[PBEsol + Landauer transport] Ag at the [1-10]-tilt Σ3 (111) symmetric grain boundary in bcc Mo, occupying Mo lattice sites, 5.82 solutes per nm² (remark: the same calculation in r2SCAN missed its lab check on pure metals' clean boundaries; may not be converged): additional specific resistance due to the solute = 0.541 fΩ m², Sharvin-corrected specific resistance = 1.31 fΩ m², R̄ = 62.2 %, Landauer conductance per unit cross-sectional area = 0.4733 ×10¹⁵ S/m²
[PBEsol + Landauer transport] O occupying an interstitial site at an asymmetric Σ = 75 grain boundary (52.2°, boundary planes (3 -4 0) and (2 -11 10)) in CsCl-type RuAl, site ranked 115 of 127 by stability with a machine-learned interatomic potential (1 = most stable), 0.75 solute atoms/nm² (remark: the same calculation in r2SCAN missed its lab check on pure metals' clean boundaries): additional specific resistance due to the solute = 0.146 fΩ m², Sharvin-corrected specific resistance = 1.42 fΩ m², 1 − T̄ for electrons incident from the (3 -4 0) grain (T̄ = mean transmission probability) = 66.0 %, 1 − T̄ for electrons incident from the (2 -11 10) grain (T̄ = mean transmission probability) = 66.1 %, Landauer conductance per unit cross-sectional area = 0.4634 ×10¹⁵ S/m²